Calculated properties

When gaseous Ge(CF3)⁻ (triplet, anion of: (trifluoromethyl)germanium) is calculated with ωB97X-D3(BJ), the zero-point vibrational energy (ZPVE) is 0.338 eV, the lowest harmonic vibrational wavenumber is 206 1/cm and the maximum harmonic vibrational wavenumber is 1113 1/cm.
When the reaction [C7H17NO2Si]H* + HfCl4 → [C7H17NO2Si]HfCl3* + HCl at a full inhibitor layer of (3-aminopropyl)triethoxysilane (bound by APTES + H* → SiC7H18NO2* + C2H6O; 1.4 per nm²) on a-SiO₂ (4.1 OH/nm²) (A = 1.45 nm² per cell) is calculated with ωB97M-V//r²SCAN+rVV10 (remark: not checked against measurements; one patch of a glass that a learned potential made; the slab has a lower form), the reaction energy from the separated reactants to the separated products is 0.72 eV.
When a lithium-for-molybdenum substitution (LiMo) in moly disilicide (space group I4/mmm) (Δμi ≤ 0 and vacancy E_f ≥ 0 as the only bounds on the rich limits, no limits from other compounds) is calculated with PBEsol on r²SCAN geometries (remark: not checked against measurements; may not be converged with the cell's size), the E_sol(Li), Mo-rich, μ_Li = E_bulk(Li) is 2.72 eV and the E_sol(Li), Si-rich, μ_Li = E_bulk(Li) is 0.91 eV.
We ran LAK on r²SCAN geometries on a Zn atom (bonded to 4 O; 3.27 Å from the defect) at an O vacancy (charge 0; the missing O was bonded to 2 In and 1 Zn; nearest metals In at 1.4 Å, In at 2.1 Å, Zn at 2.2 Å, In at 3.2 Å and Zn at 3.3 Å) in amorphous multicomponent oxide with In, Ga and Zn cations in a mole ratio of 5:1:3 (remark: such values missed their lab check; a learned potential made the glass) and found that its C_Q(⁶⁷Zn) is -18.5 MHz.
When wurtzite ZnO alloyed with Mg at 33.3% of the cation sites ((0001) film, in-plane biaxial strain +3%, a single quasi-random Zn₃₂Mg₁₆O₄₈ configuration) is calculated with DFT-LDA (remark: the same calculation in r2SCAN+rVV10 missed its lab check), the ε∞ perpendicular to c is 4.06 and the out-of-plane optical dielectric constant (parallel to c) is 4.12.
We ran optB88-vdW//rev-vdW-DF2 on *CCHCHCCHC(C)O → *CCHCHCCHCC + *O over Rh(211) (remark: the same calculation in rev-vdW-DF2 missed its lab check) and found that its reaction barrier measured from the adsorbed reactant is 0.87 eV.
When the gas-phase reaction MoF5(OiPr) → MoF5 + OiPr is calculated with ωB97M(2)//PBE0-D3(BJ) (remark: not checked against measurements), the bond-breaking enthalpy at 298 K is 289.8 kJ/mol.
We ran LAK on r²SCAN geometries on an H atom (neighbours Zn at 1.61 Å (which has 3 O), Zn at 1.66 Å (3 O); nearest O at 2.66 and 2.69 Å) at an O vacancy holding one H (charge +1; as H on metal; the missing O was bonded to 1 In and 3 Zn; nearest metals Zn at 1.7 Å, In at 2.1 Å, Zn at 2.2 Å, Zn at 2.5 Å and Zn at 3.1 Å) in amorphous indium-zinc oxide (1:3 In:Zn) (remark: such values missed their lab check, which had only other elements; a learned potential made the glass) and found that its ²H quadrupolar coupling constant (C_Q) is 0.092 MHz and its asymmetry ηQ of the quadrupole coupling tensor is 0.09.